{"compound": "WNb2O5I6", "space_group": "C2", "system": "(100) surface plane", "method": "r2SCAN+D4", "IP [eV]": 5.75}
{"compound": "TcMo3O12", "space_group": "P1", "method": "r2SCAN+U", "volume per atom [Å^3/atom]": 13.4}
{"compound": "Pd3Ga2O6", "space_group": "C2/m", "method": "r2SCAN", "magnetic moment [μB/atom]": 0.00}
{"compound": "MnNi2GeO6", "space_group": "P63/mcm", "method": "r2SCAN+U", "calculated smallest valence-to-conduction band separation at the same k-point [eV]": 2.57}
{"compound": "TcMn6Os", "space_group": "P-6m2", "method": "linear response in PBEsol", "λ": 0.88}
{"compound": "Cu2La2O5", "space_group": "Pbam", "method": "r2SCAN linear response", "spin-wave speed c from linear-response exchange parameters [km/s]": 173.2}
{"compound": "Zn3BN3", "space_group": "P63/m", "method": "r2SCAN", "volume per atom [Å^3/atom]": 11.9}
{"compound": "CoNi3O4", "space_group": "Cmmm", "method": "HSE06", "volume per atom [Å^3/atom]": 9.2}
{"compound": "ZrPdCoO6", "space_group": "P312", "method": "r2SCAN", "magnetic moment [μB/atom]": 0.00}
{"compound": "NiB8", "space_group": "P-1", "method": "r2SCAN", "volume per atom [Å^3/atom]": 7.5}
{"compound": "NiTaB", "space_group": "Pnma", "method": "PBEsol", "bulk elastic modulus [GPa]": 293}
{"compound": "CrGaFe2O6", "space_group": "Pna21", "method": "r2SCAN+U", "bulk elastic modulus [GPa]": 195}